Calculated properties

crystal	case	functional	remark	reaction energy (each species adsorbed separately) [eV]
reaction Rh(MeCp)* → Rh(cyclo[C(CH2)CHCHCHCH])* + H* on Rh(100)	-	RPBE//rev-vdW-DF2	this method puts whole depositions too far uphill; a ligand is bound by another atom than usual; an adsorbate's ring lies on the surface, and has nearly left its metal	-0.38
decomposition of CHNH* to CH* + NH* on Al(CH3)-covered Al/Ni-terminated NiAl(110) at 5.3 Al(CH3)/nm²	cell cross-section 0.94 nm^2	optB88-vdW//rev-vdW-DF2	not checked against measurements; an adsorbed state may be short-lived	-0.10